With rev-vdW-DF2, we obtain for a (11-20)-oriented surface of TiNb2N3 (space group #187) (8.7 Å thick film) a density of states N(E) averaged over approximately E_F ± 0.2 eV of 0.593 states/eV per atom.
With HSE06 hybrid DFT, we obtain for a (10-10)-oriented surface of Y2ZrRh3 (space group #164) (12.2 Å thick film) a theoretical electronic band gap of 0.0 eV.
Calculations on a (101)-oriented surface of MnAl (space group #123) (6.4 Å thick film) with r2SCAN meta-GGA yield a density of states N(E) averaged over approximately E_F ± 0.2 eV of 0.573 states/eV per atom, an electron spin polarization in an energy window around E_F of -26.87 % and a largest atomic spin magnetic moment of 3.374 Bohr magnetons.
Calculations on a (10-11)-oriented surface of ilmenite-type NaMnCl3 (16.2 Å thick film) with HSE06 hybrid DFT (remark: doubtful: the result may have an error that comes from the set-up or the analysis) yield a largest atomic spin magnetic moment of 4.619 Bohr magnetons.